Calculated properties

We ran DFT-r2SCAN on CeThSb2 [R-3m] (remark: the magnetic order is undecided) and found that its largest atomic moment is 1.07 μB, its magnetisation is 0.00 T and its size of the spin polarisation at Fermi level is 0.00 %.

We ran DFT-r2SCAN on a H interstitial (H_i) in Cu6Sn5 [C2/c] and found that its binding energy of one added H atom is -0.80 eV, its volume that one added H atom takes up is 6.7 Å³ and its change of the cell's net moment with one H atom added is 0.00 μB.

We ran r2SCAN+rVV10 on Rh2Pd6ZnIn7(108) [P4/mmm] and found that its work function is 4.67 eV.

When PbAu2O4 [I4_1/a] is calculated with DFT-r2SCAN, the density is 10.99 g/cm³, the energy above competing phases is -99 meV/atom and the cohesive energy is 3.56 eV/atom.